First-principles data

- α-cristobalite SiO$_{2}$(101) with a single-silanol density of 4.9 nm⁻², reaction Al-O-H* + GaMe3 → Al-O-GaMe2* + CH4 (next cycle's ligand exchange; following O-H* + AlMe3 → O-AlMe2* + CH4 and then O-AlMe2* + H2O → O-AlMe(OH)* + CH4 and then O-AlMe(OH)* + H2O → O-Al(OH)2* + CH4; the grafted Al is bonded to one O and one OH of the surface), simulation cell of area 1.63 nm²: HSE06-D3(BJ)//r²SCAN+rVV10 (remark: the reference surface relaxed to a lower form; the starting fragment isn't quite the equation's) lowest unoccupied eigenvalue of the final-state slab (E$_{vac}$ = 0, any gas-phase product removed) -1.07 eV